Within DFT (PBEsol), HfTi3N2 [Imma] is found to have an average volume per atom of 12.8 A^3/atom. Within PET-MAD-S 1.6 (machine-learned potential), AgCd2AlSe4 [Pmm2] is found to have an average volume per atom of 26.9 A^3/atom. CaMnAs2 [I4/mmm] (pressure: 1.5 GPa) was studied in DFT (PBEsol), where its average volume per atom equals 19.0 A^3/atom. Within PET-OMAD-S (machine-learned potential), CsRbPtH4 [I-4m2] (+2% strain applied along the [100] axis) is found to have an average volume per atom of 21.8 A^3/atom. SrPt4O8 [R-3m] was studied in DFT (r2SCAN), where its average volume per atom equals 15.6 A^3/atom. Within DFT (PBEsol), NaHgTe [C2/m] is found to have an average volume per atom of 31.5 A^3/atom. Within SevenNet-l3i5 (machine-learned potential), Li3LaAs2 [P-3m1] is found to have an average volume per atom of 19.4 A^3/atom. Cu3Ni2AgIn2 [R3m] was studied in DFT (r2SCAN), where its average volume per atom equals 14.2 A^3/atom. InGaB4As6 [Cm] (-2% strain applied along the [001] axis) was studied in DFT (r2SCAN), where its average volume per atom equals 16.8 A^3/atom. CaPt4Ag [F-43m] was studied in DFT (PBEsol), where its average volume per atom equals 17.5 A^3/atom. ScRhH6 [R-3m] was studied in BLYP, where its average volume per atom equals 7.8 A^3/atom. KTl3I4 [Cmmm] was studied in hybrid DFT (HSE06), where its average volume per atom equals 45.1 A^3/atom.